| compound | symmetry | case | theory | remark | formation energy [eV] |
|---|---|---|---|---|---|
| barium metavanadate (BaV₂O₆) | C2/m | neutral oxygen vacancy defect (Va_{O}) (site 2 of 3), relative to the pure elements, supercell of 27 atoms | r²SCAN | doubtful: it includes the strain energy of another functional's geometry | 4.4 |
| W₃Mo₄ | I4/mmm | neutral tungsten vacancy defect (Vac_{W}) (next to 4 Mo and 4 W), W-rich limit, 35-atom supercell | MACE-MPA-0 (machine-learned potential) | - | 3.1 |
| CuSnSb | P3m1 | neutral interstitial tin (Snᵢ), relative to the pure elements, supercell of 27 atoms | PBEsol | doubtful | -0.2 |
| TiNbAl₂ | P4/mmm | neutral titanium antisite on the aluminum site (Ti_{Al}), relative to the pure elements, supercell of 32 atoms | MS0 | doubtful: it includes the strain energy of another functional's geometry | 0.8 |
| ZnPSeS₂ | - | neutral selenium antisite on the sulfur site (Se_{S}) in a sheet, relative to the pure elements, supercell of 30 atoms | LDA | doubtful: it includes the strain energy of another functional's geometry | 0.4 |
| CaMg₅Sc₄ | P4/mmm | neutral scandium vacancy defect (Vac_{Sc}) (next to 8 Mg and 6 Sc), relative to the pure elements, supercell of 40 atoms | r²SCAN | - | 1.7 |
| Nb₂Pd₉Bi | P4/mmm | neutral niobium vacancy defect (Vac_{Nb}), relative to the pure elements, supercell of 24 atoms | r²SCAN | - | 1.4 |
| SrRuCoAs₂ | I4̄m2 | neutral strontium vacancy defect (Vac_{Sr}), relative to the pure elements, supercell of 25 atoms | PBEsol | - | 2.6 |
| W4IrCuAl10 | P4/mmm | neutral Ir-on-W antisite (site 1 of 3), 32-atom cell, from the pure elements | r²SCAN | - | -1.1 |
| Mo₄Se₅Te₃ | Pm | neutral selenium antisite on the molybdenum site (Se_{Mo}) (site 3 of 4), relative to the pure elements, supercell of 24 atoms | r2SCAN+rVV10 | - | 4.3 |
| Mg₂Pb₂SnS₅ | R3m | neutral magnesium vacancy defect (Vac_{Mg}) (site 1 of 2), relative to the pure elements, supercell of 30 atoms | r²SCAN | - | 3.2 |
| RhCo₂Ni | P4mm | neutral rhodium vacancy defect (Vac_{Rh}), relative to the pure elements, supercell of 32 atoms | PBEsol | - | 1.3 |
| Mo₂VSe₆ | Cm | neutral interstitial vanadium, relative to the pure elements, supercell of 27 atoms | rVV10 | - | -0.1 |
| BaIrAlO₆ | P312 | neutral argon interstitial (Arᵢ), relative to the pure elements, supercell of 54 atoms | r2SCAN+D3(BJ) | - | 2.2 |
| GaAlAsSb | P4̄m2 | neutral aluminum vacancy defect (Vac_{Al}) (next to 4 Sb), relative to the pure elements, supercell of 32 atoms | r2SCAN+D3(BJ)-ATM | doubtful | 2.6 |
| BaGe₃Se₄ | Pm | neutral selenium vacancy defect (Vac_{Se}) (site 4 of 4), relative to the pure elements, supercell of 32 atoms | HSE06 | - | 2.5 |